Simulation summary

r2SCAN meta-GGA gives an Na atom inserted into amorphous ZrO2 (q = +1, mean over supercells) (remark: not checked against measurements; a learned potential made the glass; a lower path may be missing) an E_m (10 Å, from lowest-energy site) of 3.08 eV.
r2SCAN on HSE06 geometries predicts that a vacancy of Mg in MgO [Fm-3m] (charge -1, spin 1/2, about C4v symmetry, nucleus: O with 6 Mg at 2.08 to 2.15 Å, 2.93 Å from the atom with the most spin, mean of 4 alike) (remark: HSE06, which gave the structure, may spread the hole too far) has a C_Q(¹⁷O) of -0.65 MHz and a net unpaired spin inside the atomic Voronoi polyhedron of 0.032 electrons.
RPBE//rev-vdW-DF2 gives the elementary step CH3N(C)CH3* → N(CH3)2* + C* on NiAl(110) with mixed Al/Ni termination an energy barrier for the surface reaction from the adsorbed initial state of 1.09 eV.
GGA-PBEsol gives zinc and titanium co-doped zinc blende AlN, 16.7 at.% Zn and 16.7 at.% Ti on the cation sublattice (relaxed lattice parameters and positions (zero stress), one Al32Zn8Ti8N48 SQS, no configurational averaging) (remark: the same calculation in HSE06 missed its lab check) a calculated E_gap (counting any defect levels) of 1.67 eV.